Calculated properties

According to r2SCAN+rVV10, LaCuTeS in P21/c has a calculated density of 6.44 g cm⁻³, an energy above the convex hull of competing phases of -27 meV/atom and an E$_{coh}$ per atom of 5.00 eV atom⁻¹. According to r2SCAN+rVV10, Al$_{2}$Te$_{5}$ in C2/m has a calculated density of 5.05 g cm⁻³, an energy above the convex hull of competing phases of -8 meV/atom and an E$_{coh}$ per atom of 3.24 eV atom⁻¹. According to r2SCAN+rVV10, BiSbTe$_{3}$ in P2/m has a calculated density of 6.94 g cm⁻³, an energy above the convex hull of competing phases of 0 meV/atom and an E$_{coh}$ per atom of 2.75 eV atom⁻¹. At the r2SCAN+rVV10 level, Lu$_{5}$Ga$_{3}$ in P6$_{3}$/mcm shows a calculated density of 9.58 g cm⁻³, an energy above the convex hull of competing phases of 26 meV/atom, an E$_{coh}$ per atom of 4.56 eV atom⁻¹ and a total density of states (TDOS) at E$_{F}$ of 1.10 per eV per atom. According to r2SCAN meta-GGA, rhodium silicide in Pnma has a calculated density of 7.96 g cm⁻³, an energy above the convex hull of competing phases of -49 meV/atom, an E$_{coh}$ per atom of 5.89 eV atom⁻¹ and a total density of states (TDOS) at E$_{F}$ of 0.27 per eV per atom. Experiment gives RhSi (Pnma) a density of 8.071 g/cm³ (MnP type, X-ray density). At the r2SCAN meta-GGA level, PbHo2Te4 in P2/m shows a calculated density of 6.97 g cm⁻³ and an energy above the convex hull of competing phases of 30 meV/atom. At the r2SCAN meta-GGA level, Ge$_{3}$Si in P$\bar{4}$m2 shows a calculated density of 4.63 g cm⁻³, an energy above the convex hull of competing phases of 8 meV/atom and an E$_{coh}$ per atom of 4.06 eV atom⁻¹. According to r2SCAN+rVV10, Ni in Fm-3m (no spin) has a calculated density of 9.50 g cm⁻³, an E$_{coh}$ per atom of 4.77 eV atom⁻¹ and a total density of states (TDOS) at E$_{F}$ of 3.38 per eV per atom. When Ni (Fm-3m) is measured, the density is 8.9 g/cm³ (fibre) and the cohesive energy is 430.1 kJ/mol (enthalpy of atomisation). At the r2SCAN+rVV10 level, Au$_{5}$Pb in P$\bar{6}$2m shows a calculated density of 16.69 g cm⁻³, an energy above the convex hull of competing phases of 50 meV/atom, an E$_{coh}$ per atom of 3.67 eV atom⁻¹ and a total density of states (TDOS) at E$_{F}$ of 0.35 per eV per atom. According to r2SCAN meta-GGA, FeVTe$_{2}$ in P2$_{1}$/c has a calculated density of 5.98 g cm⁻³, an energy above the convex hull of competing phases of 29 meV/atom and an E$_{coh}$ per atom of 3.85 eV atom⁻¹. At the HSE06 hybrid DFT level, Cs24Cr7MoO28 in P1 shows a calculated density of 4.70 g cm⁻³. At the r2SCAN meta-GGA level, AlIr$_{2}$O$_{6}$ in P321 shows a calculated density of 9.50 g cm⁻³, an energy above the convex hull of competing phases of 55 meV/atom, an E$_{coh}$ per atom of 5.37 eV atom⁻¹ and a total density of states (TDOS) at E$_{F}$ of 0.59 per eV per atom.